According to r2SCAN+rVV10, SiMe3(OMe) adsorbed on bare cubic TaN(100), distorted (intact molecule, surface coverage 0.65 nm^-2) (remark: the thin slab distorts; the surface is metastable, as it has a lower form; at best metastable, as a reacted form is lower in r2SCAN+rVV10) has a minimum O-Ta distance between adsorbate O and surface Ta of 2.31 Å, a maximum change in Si–O bond length upon adsorption of 0.056 Å and a maximum change in C–O bond length upon adsorption of 0.036 Å.
According to rev-vdW-DF2, adsorbed H2O on bare Ta(110) (intact molecule, surface coverage 0.81 nm^-2) (remark: at best metastable, as a reacted form is lower in r2SCAN+rVV10) has a minimum O-Ta distance between adsorbate O and surface Ta of 2.43 Å.